Computed values

formula  symmetry  functional  result
BaIr$_2$B$_2$  I4/mmm, #139  r2SCAN  ε$_2$^inter(3 eV) 8.6; ε$_2$^inter(5 eV) 8.1
Y$_3$Ir$_8$In  R3m, #160  r2SCAN  ε$_2$^inter(3 eV) 14; ε$_2$^inter(5 eV) 8.4
Hf$_2$NiPdCu$_2$Ga$_2$  P-4m2, #115  r2SCAN  ε$_2$^inter(3 eV) 11; ε$_2$^inter(5 eV) 13
La$_4$GeBiSe$_2$  P2/m, #10  r²SCAN+rVV10  ε$_2$^inter(3 eV) 8.2; ε$_2$^inter(5 eV) 8.3
CaMg$_9$Al$_3$  C2/m, #12  r2SCAN  ε$_2$^inter(3 eV) 5.9; ε$_2$^inter(5 eV) 1.6
Pt2AlCrO8  Immm  r2SCAN  ε$_2$^inter(0.5 eV) 17; ε$_2$^inter(0.75 eV) 9.6; ε$_2$^inter(1 eV) 5.7; ε$_2$^inter(1.25 eV) 2.4; ε$_2$^inter(1.5 eV) 2.4; ε$_2$^inter(2 eV) 2.7
Sc$_3$MgNi$_8$  R3m, #160  r2SCAN  ε$_2$^inter(3 eV) 12; ε$_2$^inter(5 eV) 8.2
Ba$_2$Cu$_7$Al$_{12}$  P-6, #174  r2SCAN  ε$_2$^inter(3 eV) 14; ε$_2$^inter(5 eV) 4.9